Calculations on a (100)-oriented Zn5S4Te surface (I-4, #82) (8.7 Å film) with DFT (PBEsol) yield an electron affinity of 3.92 eV.
Calculations on a (001)-oriented Sr2Rh3Sb4 surface (Fmmm, #69) (6.6 Å film) with HSEsol yield a theoretical band gap of 0.00 eV.
Calculations on a (111)-oriented Mg3Ga surface (Pm-3m, #221) (5.0 Å film) with r²SCAN+SOC yield a work function φ of 3.99 eV.
With r2SCAN meta-GGA, we obtain for Hg at the Al position (Hg_{Al}) in Ca4Al6O13 (I-43m, #217) (1 in 12) a M_tot per cell of 1 Bohr magnetons and a maximum local spin moment of 0.149 Bohr magnetons.